Na$_{4}$Au$_{2}$CSe (Amm2, orthorhombic), Te$_\text{Se}$ defect, 1 out of 4 / LDA (remark: doubtful) / density of states within about 0.4 eV of the Fermi level: 0.061 states/eV per atom
hexagonal WN (P$\bar{6}$m2, hexagonal), Mn$_\text{W}$ defect, 1 out of 18 / PBE / density of states within about 0.4 eV of the Fermi level: 0.484 states/eV per atom / spin polarisation near the Fermi level: -4.36 % / net spin moment of the cell: 3.375 μB / largest spin moment on one atom: 3.217 μB
Pt2Se3Te (P-3m1) / r2SCAN+rVV10 / density of states within about 0.4 eV of the Fermi level: 0.287 states/eV per atom
LiC$_{6}$ (Cmmm, orthorhombic) / PBEsol / density of states within about 0.4 eV of the Fermi level: 0.159 states/eV per atom
Si$_{3}$C (Imm2, orthorhombic), P$_\text{Si}$ defect (site 3 of 3), 1 out of 24 / r2SCAN / density of states within about 0.4 eV of the Fermi level: 0.120 states/eV per atom
PtNiGe$_{2}$ (P2$_{1}$/c, monoclinic) / PBE / density of states within about 0.4 eV of the Fermi level: 0.297 states/eV per atom
Ta$_{3}$Al$_{5}$ (P4/mmm, tetragonal), Zn$_\text{Al}$ defect (next to 8 Al and 4 Ta), 1 out of 20 / PBEsol / density of states within about 0.4 eV of the Fermi level: 0.409 states/eV per atom
ordered Ge$_{0.5}$SiSn$_{0.5}$C (P3m1, trigonal), Va$_\text{Si}^{×}$ defect (4-fold site), calculated in a cell of 24 atoms / optB88-vdW / density of states within about 0.4 eV of the Fermi level: 0.207 states/eV per atom
TaNb3AsP3 (Cm), Ge substituting for P (site 3 of 3), 1 in 9 / LDA / density of states within about 0.4 eV of the Fermi level: 0.316 states/eV per atom
orthorhombic PdS$_{2}$ / r2SCAN / density of states within about 0.4 eV of the Fermi level: 0.137 states/eV per atom
Heusler LiAg$_{2}$In / MS2 (remark: doubtful) / density of states within about 0.4 eV of the Fermi level: 0.297 states/eV per atom
Hf$_{3}$TaTi$_{4}$Si$_{8}$ (Pm, monoclinic), Al$_\text{Si}$ defect (site 8 of 8), 12.5% Al substitution / WC / density of states within about 0.4 eV of the Fermi level: 0.392 states/eV per atom
HfZrAs$_{3}$Se (Cmm2, orthorhombic), P$_\text{As}$ defect (5-fold site), +3% biaxial strain in the (110) plane (indexed on the ordered cell), 1 in 12 / PBE / density of states within about 0.4 eV of the Fermi level: 0.222 states/eV per atom
MoPt2-type WPt$_{2}$ / PBEsol / density of states within about 0.4 eV of the Fermi level: 0.508 states/eV per atom
MnFe$_{5}$ (P$\bar{3}$m1, trigonal), Cr$_\text{Fe}$ defect (next to 6 Fe and 2 Mn), 20% Cr substitution / PBEsol (remark: doubtful) / density of states within about 0.4 eV of the Fermi level: 0.941 states/eV per atom / spin polarisation near the Fermi level: 5.24 % / net spin moment of the cell: 8.506 μB / largest spin moment on one atom: 2.084 μB
ordered Ga$_{1.5}$Al$_{0.5}$NAs (Cmm2, orthorhombic), Va$_\text{Ga}^{×}$ defect (site 2 of 2), calculated in a cell of 32 atoms / PBEsol (remark: doubtful) / density of states within about 0.4 eV of the Fermi level: 0.186 states/eV per atom
ordered Sn$_{0.2}$Si$_{0.3}$Ge$_{0.5}$ (Cm, monoclinic), Al$_\text{Sn}$ defect (site 2 of 2), 1 out of 6 / LDA / density of states within about 0.4 eV of the Fermi level: 0.096 states/eV per atom
ordered HfTa$_{0.5}$Nb$_{0.5}$C$_{2}$ (C2/m, monoclinic) / PBE (remark: doubtful: it relaxed to a cell whose proportions differ from the given one's by over 8%) / density of states within about 0.4 eV of the Fermi level: 0.295 states/eV per atom
CoCu$_{2}$Al$_{3}$ (P4/mmm, tetragonal) / PBEsol / density of states within about 0.4 eV of the Fermi level: 0.345 states/eV per atom / spin polarisation near the Fermi level: -5.68 % / largest spin moment on one atom: 0.482 μB
Pb$_{2}$CSe$_{2}$ (I$\bar{4}$m2, tetragonal) / PBE+D3(BJ) / density of states within about 0.4 eV of the Fermi level: 0.286 states/eV per atom
SrAl4 (I4/mmm), Zr substituting for Sr, 1 in 5 / PBEsol / density of states within about 0.4 eV of the Fermi level: 0.439 states/eV per atom
orthorhombic NiGe (Pnma), Fe substituting for Ni, 12.5% Fe / PBEsol / density of states within about 0.4 eV of the Fermi level: 0.365 states/eV per atom
BaCu (P6$_{3}$/mmc, hexagonal) / PBEsol (remark: doubtful: the average over energy may be far from the value at the Fermi level itself, and can even change the other way) / density of states within about 0.4 eV of the Fermi level: 0.776 states/eV per atom
Al$_{3}$Ni$_{2}$ (R$\bar{3}$m, rhombohedral) / PBE / density of states within about 0.4 eV of the Fermi level: 0.695 states/eV per atom